First-principles data

La4NiRu2 (space group Fdd2) | r²SCAN | plasma frequency: 1.63 eV | rms Fermi velocity: 2.00 ×10⁵ m/s | resistivity times mean free path: 39.8 ×10⁻¹⁶ Ω m² | lowest plasma frequency: 1.62 eV | highest plasma frequency: 1.65 eV | resistivity times mean free path along best axis: 38.5 ×10⁻¹⁶ Ω m²
Ag₂TlF₆ (space group P2₁/c) | r²SCAN | plasma frequency: 0.68 eV | rms Fermi velocity: 1.14 ×10⁵ m/s | resistivity times mean free path: 127 ×10⁻¹⁶ Ω m² | lowest plasma frequency: 0.27 eV | highest plasma frequency: 0.95 eV | resistivity times mean free path along best axis: 66.8 ×10⁻¹⁶ Ω m²
IrMo₄Ta₅ (space group P4/mmm) | r²SCAN | plasma frequency: 4.90 eV | rms Fermi velocity: 5.46 ×10⁵ m/s | resistivity times mean free path: 12.2 ×10⁻¹⁶ Ω m² | lowest plasma frequency: 4.03 eV | highest plasma frequency: 5.28 eV | resistivity times mean free path along best axis: 10.5 ×10⁻¹⁶ Ω m²
In₄Ir₂La₃ (space group P6̄) | r²SCAN | plasma frequency: 2.75 eV | rms Fermi velocity: 3.75 ×10⁵ m/s | resistivity times mean free path: 25.6 ×10⁻¹⁶ Ω m² | lowest plasma frequency: 2.17 eV | highest plasma frequency: 3.65 eV | resistivity times mean free path along best axis: 14.7 ×10⁻¹⁶ Ω m²
Sn₇Fe₈La₂₁C₁₂ (space group Fm3̄m) | r²SCAN | plasma frequency: 0.93 eV | rms Fermi velocity: 1.55 ×10⁵ m/s | resistivity times mean free path: 94.3 ×10⁻¹⁶ Ω m²
Al₂GaPt₄Y (space group R3̄m) | r²SCAN | plasma frequency: 5.07 eV | rms Fermi velocity: 9.03 ×10⁵ m/s | resistivity times mean free path: 17.7 ×10⁻¹⁶ Ω m² | lowest plasma frequency: 3.44 eV | highest plasma frequency: 5.71 eV | resistivity times mean free path along best axis: 13.9 ×10⁻¹⁶ Ω m²
Bi₂Sc₄AsTe (space group P2/m) | r2SCAN+rVV10 | plasma frequency: 3.36 eV | rms Fermi velocity: 5.73 ×10⁵ m/s | resistivity times mean free path: 25.3 ×10⁻¹⁶ Ω m² | lowest plasma frequency: 3.24 eV | highest plasma frequency: 3.46 eV | resistivity times mean free path along best axis: 24.8 ×10⁻¹⁶ Ω m²
Al₃Ir₂Ca (space group Cmcm) | r²SCAN | plasma frequency: 3.63 eV | rms Fermi velocity: 4.79 ×10⁵ m/s | resistivity times mean free path: 19.9 ×10⁻¹⁶ Ω m² | lowest plasma frequency: 3.46 eV | highest plasma frequency: 3.90 eV | resistivity times mean free path along best axis: 16.7 ×10⁻¹⁶ Ω m²
Au₄MgLa₂Si₃ (space group P4̄m2) | r²SCAN | plasma frequency: 4.26 eV | rms Fermi velocity: 6.36 ×10⁵ m/s | resistivity times mean free path: 18.4 ×10⁻¹⁶ Ω m² | lowest plasma frequency: 3.94 eV | highest plasma frequency: 4.41 eV | resistivity times mean free path along best axis: 16.4 ×10⁻¹⁶ Ω m²
ZnPdSc₂ (space group P4/mmm) | r²SCAN | plasma frequency: 5.07 eV | rms Fermi velocity: 5.41 ×10⁵ m/s | resistivity times mean free path: 10.8 ×10⁻¹⁶ Ω m² | lowest plasma frequency: 4.91 eV | highest plasma frequency: 5.37 eV | resistivity times mean free path along best axis: 9.81 ×10⁻¹⁶ Ω m²
SnPtNi₁₄ (space group Amm2) | r²SCAN | plasma frequency: 4.11 eV | rms Fermi velocity: 2.79 ×10⁵ m/s | resistivity times mean free path: 11.5 ×10⁻¹⁶ Ω m² | lowest plasma frequency: 3.94 eV | highest plasma frequency: 4.39 eV | resistivity times mean free path along best axis: 10.9 ×10⁻¹⁶ Ω m²
Ag2PdSn (space group F-43m) | r²SCAN | plasma frequency: 7.43 eV | rms Fermi velocity: 10.9 ×10⁵ m/s | resistivity times mean free path: 9.73 ×10⁻¹⁶ Ω m²
Ga₂Pd₈As (space group C2/m) | r²SCAN | plasma frequency: 3.60 eV | rms Fermi velocity: 4.81 ×10⁵ m/s | resistivity times mean free path: 19.8 ×10⁻¹⁶ Ω m² | lowest plasma frequency: 2.98 eV | highest plasma frequency: 4.43 eV | resistivity times mean free path along best axis: 14.0 ×10⁻¹⁶ Ω m²
Mn₂K₃S₄ (space group C2/c) | r2SCAN+rVV10 | plasma frequency: 0.78 eV | rms Fermi velocity: 2.03 ×10⁵ m/s | resistivity times mean free path: 184 ×10⁻¹⁶ Ω m² | lowest plasma frequency: 0.21 eV | highest plasma frequency: 1.31 eV | resistivity times mean free path along best axis: 67.8 ×10⁻¹⁶ Ω m²
rock-salt GdS | r²SCAN | plasma frequency: 4.91 eV | rms Fermi velocity: 6.70 ×10⁵ m/s | resistivity times mean free path: 15.0 ×10⁻¹⁶ Ω m²
BaIn2Al2 (space group P4/nmm) | r²SCAN | plasma frequency: 3.76 eV | rms Fermi velocity: 8.33 ×10⁵ m/s | resistivity times mean free path: 31.0 ×10⁻¹⁶ Ω m² | lowest plasma frequency: 1.84 eV | highest plasma frequency: 4.42 eV | resistivity times mean free path along best axis: 22.9 ×10⁻¹⁶ Ω m²
ZrScGe (space group I4/mmm) | r²SCAN | plasma frequency: 2.83 eV | rms Fermi velocity: 2.62 ×10⁵ m/s | resistivity times mean free path: 18.2 ×10⁻¹⁶ Ω m² | lowest plasma frequency: 2.03 eV | highest plasma frequency: 3.15 eV | resistivity times mean free path along best axis: 15.4 ×10⁻¹⁶ Ω m²
InZn₂PdLa (space group Imm2) | r²SCAN | plasma frequency: 5.26 eV | rms Fermi velocity: 6.01 ×10⁵ m/s | resistivity times mean free path: 11.2 ×10⁻¹⁶ Ω m² | lowest plasma frequency: 4.52 eV | highest plasma frequency: 5.90 eV | resistivity times mean free path along best axis: 8.99 ×10⁻¹⁶ Ω m²
MgHfZr2N4 (space group P2/m) | r²SCAN | plasma frequency: 5.67 eV | rms Fermi velocity: 7.98 ×10⁵ m/s | resistivity times mean free path: 12.8 ×10⁻¹⁶ Ω m² | lowest plasma frequency: 5.12 eV | highest plasma frequency: 5.99 eV | resistivity times mean free path along best axis: 11.8 ×10⁻¹⁶ Ω m²
Ru₅MoNb₂B₂ (space group P4/mbm) | r²SCAN | plasma frequency: 3.51 eV | rms Fermi velocity: 4.68 ×10⁵ m/s | resistivity times mean free path: 19.3 ×10⁻¹⁶ Ω m² | lowest plasma frequency: 1.28 eV | highest plasma frequency: 5.80 eV | resistivity times mean free path along best axis: 7.16 ×10⁻¹⁶ Ω m²
ZnIrScY (space group F4̄3m) | r²SCAN | plasma frequency: 5.06 eV | rms Fermi velocity: 5.91 ×10⁵ m/s | resistivity times mean free path: 11.6 ×10⁻¹⁶ Ω m²
Ga₄RuCo₂Y (space group R3̄m) | r²SCAN | plasma frequency: 2.82 eV | rms Fermi velocity: 3.43 ×10⁵ m/s | resistivity times mean free path: 22.5 ×10⁻¹⁶ Ω m² | lowest plasma frequency: 1.58 eV | highest plasma frequency: 3.27 eV | resistivity times mean free path along best axis: 17.1 ×10⁻¹⁶ Ω m²
Ir₃Ni₃Zr₂ (space group Pmmm) | r²SCAN | plasma frequency: 4.25 eV | rms Fermi velocity: 4.60 ×10⁵ m/s | resistivity times mean free path: 13.7 ×10⁻¹⁶ Ω m² | lowest plasma frequency: 3.34 eV | highest plasma frequency: 4.82 eV | resistivity times mean free path along best axis: 10.8 ×10⁻¹⁶ Ω m²
Zn₂Ag₂MgSr (space group P3̄m1) | r²SCAN | plasma frequency: 5.98 eV | rms Fermi velocity: 8.68 ×10⁵ m/s | resistivity times mean free path: 12.8 ×10⁻¹⁶ Ω m² | lowest plasma frequency: 3.91 eV | highest plasma frequency: 6.78 eV | resistivity times mean free path along best axis: 10.3 ×10⁻¹⁶ Ω m²
Ti2TaRh5 (space group Pbam) | r²SCAN | plasma frequency: 2.61 eV | rms Fermi velocity: 3.53 ×10⁵ m/s | resistivity times mean free path: 27.3 ×10⁻¹⁶ Ω m² | lowest plasma frequency: 2.24 eV | highest plasma frequency: 2.92 eV | resistivity times mean free path along best axis: 21.5 ×10⁻¹⁶ Ω m²
YMg7Zn5 (space group Imm2) | r²SCAN | plasma frequency: 4.65 eV | rms Fermi velocity: 7.55 ×10⁵ m/s | resistivity times mean free path: 18.8 ×10⁻¹⁶ Ω m² | lowest plasma frequency: 3.97 eV | highest plasma frequency: 5.77 eV | resistivity times mean free path along best axis: 13.3 ×10⁻¹⁶ Ω m²
W₂Ta (space group I4/mmm) | r²SCAN | plasma frequency: 6.54 eV | rms Fermi velocity: 8.51 ×10⁵ m/s | resistivity times mean free path: 10.3 ×10⁻¹⁶ Ω m² | lowest plasma frequency: 6.01 eV | highest plasma frequency: 6.79 eV | resistivity times mean free path along best axis: 9.50 ×10⁻¹⁶ Ω m²
La₄GeSb₂Se (space group P2/m) | r2SCAN+rVV10 | plasma frequency: 1.44 eV | rms Fermi velocity: 4.81 ×10⁵ m/s | resistivity times mean free path: 120 ×10⁻¹⁶ Ω m² | lowest plasma frequency: 1.39 eV | highest plasma frequency: 1.49 eV | resistivity times mean free path along best axis: 113 ×10⁻¹⁶ Ω m²
Al₂Ag₂Y (space group I4/mmm) | r²SCAN | plasma frequency: 5.89 eV | rms Fermi velocity: 7.41 ×10⁵ m/s | resistivity times mean free path: 11.4 ×10⁻¹⁶ Ω m² | lowest plasma frequency: 5.53 eV | highest plasma frequency: 6.55 eV | resistivity times mean free path along best axis: 9.06 ×10⁻¹⁶ Ω m²
Pd₄NbMg (space group C2/m) | r²SCAN | plasma frequency: 4.79 eV | rms Fermi velocity: 5.28 ×10⁵ m/s | resistivity times mean free path: 11.9 ×10⁻¹⁶ Ω m² | lowest plasma frequency: 3.62 eV | highest plasma frequency: 6.41 eV | resistivity times mean free path along best axis: 6.83 ×10⁻¹⁶ Ω m²
PtZr₃P (space group Cmcm) | r²SCAN | plasma frequency: 2.95 eV | rms Fermi velocity: 3.84 ×10⁵ m/s | resistivity times mean free path: 23.3 ×10⁻¹⁶ Ω m² | lowest plasma frequency: 2.09 eV | highest plasma frequency: 3.80 eV | resistivity times mean free path along best axis: 15.7 ×10⁻¹⁶ Ω m²
AlTeS2 (space group R-3m) | r²SCAN | plasma frequency: 4.18 eV | rms Fermi velocity: 7.25 ×10⁵ m/s | resistivity times mean free path: 22.1 ×10⁻¹⁶ Ω m² | lowest plasma frequency: 1.25 eV | highest plasma frequency: 5.04 eV | resistivity times mean free path along best axis: 15.6 ×10⁻¹⁶ Ω m²